r²SCAN on HSE06 geometries run on zinc-blende GaAs (space group F-43m), Pd on Ga's site, charge 0, spin 3/2, about Td symmetry, nucleus: As with 4 Ga at 2.45 to 2.46 Å, 6.18 Å from the atom with the most spin, mean of 12 alike (remark: the ground state is unsure) finished: quadrupole coupling eQVzz/h of ⁷⁵As = 5.73 MHz, net spin on the atom (in its Voronoi cell) = 0.033 electrons